Calculated properties

[RPBE//rev-vdW-DF2] decomposition of surface-bound Ru(cyclo-CH2CHCHCHCHCH) to adsorbed Ru and adsorbed cyclo-CH2CHCHCHCHCH on ruthenium (10-15) (remark: DFT didn't follow the whole path): forward barrier Ea,fwd, referenced to the adsorbed reactant = 1.47 eV
[HSE06 on r²SCAN geometries] amorphous InGaZnO4, O atom (bonded to 3 In and 1 Zn; 3.33 Å from the defect) at an O vacancy holding one H (charge +1; as H on metal; the missing O was bonded to 1 In, 2 Ga and 1 Zn; nearest metals Ga at 1.8 Å, Zn at 2.1 Å, In at 2.3 Å, Ga at 2.3 Å and Ga at 3.4 Å) (remark: such values missed their lab check; a learned potential made the glass): ¹⁷O quadrupolar coupling constant C_Q = 3.10 MHz
[r²SCAN on r²SCAN+rVV10 geometries] amorphous Si3N4 with areal densities of 4.3 × 10¹⁴ NH2/cm² and 4.3 × 10¹⁴ NH/cm², C atom (bonded to 3 H and In; one of 3 alike) of intact adsorbed InMe3, coverage 0.86 per nm² (remark: one small patch, and a learned potential made the glass; the surface is metastable, as it has a lower form; at best metastable, as a reacted form is lower): Q_Bader of C (ground state) = -0.36 e, C Bader charge (core-hole state, incl. hole charge) = -1.21 e, increase in the adsorbate's Bader electron population with the core hole (an overestimate of the charge transfer) = 0.10, initial-state ΔBE(C 1s) range across like atoms (max − min) = 0.22 eV
[r²SCAN molecular dynamics] pristine copper (111) surface, one impact of a neutral 5 eV F atom, incident along the normal, aimed at a point 0.1 Å from the highest Cu atom, on a line that passes 0.10 Å from Cu at the top and 1.36 Å from Cu 2.1 Å below the top, slab at 0 K, depths below the host's highest atom, negative above it (remark: the total energy wasn't well conserved; one trajectory, not a mean): kinetic energy of the target slab 1.1 fs into the simulation = 0.00 eV, kinetic energy of the target slab 8.4 fs into the simulation = 0.01 eV, kinetic energy of the target slab 15.2 fs into the simulation = 0.00 eV, kinetic energy of the target slab 20.1 fs into the simulation = 1.30 eV, kinetic energy of the target slab 29.2 fs into the simulation = 4.90 eV, kinetic energy of the target slab 40.9 fs into the simulation = 2.53 eV
[scalar-relativistic r²SCAN] isolated neutral H–W atom pair, lowest electronic state found, spin-unrestricted: net number of unpaired spins at a separation of 0.07 Å = 5, net number of unpaired spins at a separation of 0.1 Å = 5, net number of unpaired spins at a separation of 0.125 Å = 5, net number of unpaired spins at a separation of 0.15 Å = 5, net number of unpaired spins at a separation of 0.2 Å = 5, net number of unpaired spins at a separation of 0.25 Å = 5
[DD-r²SCAN] diamond cubic silicon, N_i center, net spin 0 μB at charge +1 and 1 μB at charge 0: configuration coordinate displacement ΔQ for the +1/0 transition = 1.84 amu^½ Å, maximum atomic displacement between charge states +1 and 0 = 0.32 Å
[r²SCAN+rVV10] α-cristobalite SiO2(101) with 2.4 OSiMe3 and 2.4 OH per nm², band of the antisymmetric Si-O stretch of O bonded to two Si (the lower in wavenumber of 2 such; 3 modes per cell), 1.6 nm² cell (remark: such values missed their lab check in r2SCAN+rVV10; one of several forms of this termination): intensity-weighted ⟨ν̃_harm⟩ = 1071 cm⁻¹, harmonic frequency with H replaced by D = 1077 cm⁻¹
[RPBE//rev-vdW-DF2] elementary step SiH2I* → SiH2* + I* over the silicon-terminated (021) facet of C49-phase TiSi2 (axis convention a < c < b): forward barrier Ea,fwd, referenced to the adsorbed reactant = 0.65 eV
[r²SCAN+rVV10] a-HfO2 with a surface OH coverage of 6.7 per nm², H2 adsorbed on a full inhibitor layer of bis(dimethylamino)dimethylsilane (bound by SiMe2(NMe2)2 + H* → SiC4H12N* + C2H7N; 1.7 per nm²), 1.19 nm² cell (remark: one patch of a glass that a learned potential made): shortest H–H distance between the molecule and the surface = 2.38 Å, net Bader charge of the adsorbed molecule = 0.00 e
[r2SCAN] a-In-Ga-Zn-O (In:Ga:Zn = 4:1:1) containing an H_i defect, charge +1, as a hydroxyl whose O is bonded to In at 2.28 Å, In at 2.41 Å, In at 2.48 Å, with the next O 2.4 Å from H (remark: a learned potential made the glass; this method's wavenumbers just missed their lab check): harmonic O–H stretch wavenumber = 3748 cm⁻¹, O–H distance = 0.965 Å, net charge on H by Bader partitioning = 0.54 e
[r²SCAN on r²SCAN+rVV10 geometries] Mo(110) with half a monolayer of O adsorbed at three-fold hollows in a (2×1) pattern, C atom (bonded to 3 H and Al, and to Mo of the surface) of intact adsorbed AlMe3, coverage 0.89 per nm² (remark: at best metastable, as a reacted form is lower): Q_Bader of C (ground state) = -0.73 e, C Bader charge (core-hole state, incl. hole charge) = -1.38 e, increase in the adsorbate's Bader electron population with the core hole (an overestimate of the charge transfer) = 0.46
[PBEsol + Landauer transport] Mo/Mo2O5/Mo sandwich with bcc (110) leads and ~4 Å of melt-quenched Mo2O5, the lowest in energy of 3 small samples, listed from the bottom up, close-packed rows parallel (remark: the same calculation in r2SCAN missed its lab check on sharp joins of pure metals; a learned potential made the glass; the film has reacted with the leads): Sharvin-corrected specific resistance = 2.82 fΩ m², average reflection probability R = 77.2 %, Landauer conductance per unit cross-sectional area = 0.2733 ×10¹⁵ S/m²
[r2SCAN] lead(II) telluride (PbTe) (space group Fm-3m, cubic), coherent (111) twin boundary with anions at the boundary plane: dilatation normal to the fault plane = 0.141 Å
[transition-state theory on rev-vdW-DF2//r²SCAN+rVV10] bare W(110), reaction Hf(MeCp)2Me(OMe) → Hf(MeCp)2(OMe)* + Me* (Hf(MeCp)2Me(OMe) = methoxo(methyl)bis(methylcyclopentadienyl)hafnium) at a full inhibitor layer of acetic acid (bound by AcOH → C2H3O2* + ½ H2; 7.4 per nm²), less one molecule per cell,, 1.48 nm² cell, gas at 10 Pa (remark: not checked against measurements; from a constrained structure, not a true saddle; the final products' energy is unknown; the inhibitors move aside, over an unknown barrier; with estimated vibrations): log10 of the net turnover frequency in s⁻¹ at 150 °C, neglecting competing reactions = -47.8, log10 of the net turnover frequency in s⁻¹ at 250 °C, neglecting competing reactions = -39.7, log10 of the net turnover frequency in s⁻¹ at 350 °C, neglecting competing reactions = -34.1
[HISS] an O vacancy in amorphous Ga-Zn oxide (Ga:Zn = 2:1), Fermi level at the conduction band minimum, against ½O2 (remark: a learned potential made the glass; not checked against measurements): root-mean-square deviation of the formation energy from its site average, charge +2 = 0.75 eV, root-mean-square deviation of the formation energy from its site average, charge 0 = 0.39 eV
[r²SCAN+rVV10] polar o-ZrO2 co-doped on the cation sublattice with In (6.25%) and Ta (6.25%), stress-free, one quasi-random Zr28In2Ta2O64 cell (remark: not checked against measurements): lattice parameter a = 5.268 Å, lattice constant b = 5.052 Å, c lattice parameter = 5.080 Å
[r²SCAN+rVV10] adsorbed H2O2 on the NH-terminated TiN(111) surface, with NH groups occupying all of the next N positions, coverage 1.08 per nm², intact (remark: an idealized termination; at best metastable, as a reacted form is lower in r2SCAN+rVV10): total Bader charge summed over the adsorbate atoms, net of nuclear charge = -0.04 e, adsorption-induced work function change = 0.35 eV
[ωB97M-V//ωB97X-D3(BJ)] gaseous YMe, name: methylyttrium: energy change of the cation on relaxation from the neutral geometry = -0.02 eV
[r²SCAN+rVV10] HCl on fluorinated α-Al2O3(1-102) (8.2 terminal and 8.2 bridging F per nm²), coverage 0.82 per nm², intact (remark: the surface is metastable, as it has a lower form): total Bader charge summed over the adsorbate atoms, net of nuclear charge = 0.02 e, vacuum level shift ΔE_vac due to adsorption = -0.07 eV
[ωB97M-V//ωB97X-D3(BJ)] reaction WOBr2(g) + e⁻ → WOBr⁺(g) + Br(g) + 2e⁻ (remark: not checked against measurements; a ground state's spin is unsure): thermochemical onset at 0 K = 12.41 eV
[r2SCAN] amorphous indium gallium oxide (In:Ga = 1:1 in atomic ratio) with interstitial oxygen, at a site where it rests at charge 0 as a peroxide ion, with O bonded to Ga at 1.95 Å, and O bonded to Ga at 1.92 Å, Ga at 1.96 Å (remark: a learned potential made the glass; not checked against measurements, and a related check on crystals missed; the RPA puts such levels lower in energy; one site in one model): (0/2-) defect level below the bottom of the conduction band = 0.87 eV
[PBEsol on HSE06 geometries] 4H-SiC (space group P63mc), In on Si's site, 4H polytype, charge 0, spin 1/2, on the hexagonal site of Si, about C1 symmetry, nucleus: C with 4 Si at 1.89 to 1.90 Å, 2.89 Å from the atom with the most spin: A_iso(¹³C) = 6.33 MHz, dipolar ¹³C hyperfine coupling constant T (A∥ = a_iso + 2T) = 8.75 MHz, integrated spin magnetization in the atom's Voronoi volume = 0.080 electrons
[ωB97M-V//r²SCAN+rVV10] SnO2(110) (rutile, fluorinated, F coverage 9.3 nm⁻²), reaction Sn(CH3)3* + F* + Al(CH3)3(g) → Sn(CH3)4* + AlF(CH3)2(g) at a top Sn atom (originally bonded to 5 O and 1 F), 1.29 nm² cell (remark: not checked against measurements; a state may be metastable; sensitive to the slab's thickness; the last uptake includes an O atom's return to its site): reaction energy for uptake of the ligand = 0.66 eV
[detailed balance with unit sticking on RPBE//rev-vdW-DF2] CH2NH adsorbed on Si-terminated tetragonal WSi2(112) (remark: the same calculation in rev-vdW-DF2 missed its lab check on binding energies): lg(k_des/s⁻¹) at T = 200 °C = 5.6, lg(k_des/s⁻¹) at T = 300 °C = 7.6, lg(k_des/s⁻¹) at T = 400 °C = 9.1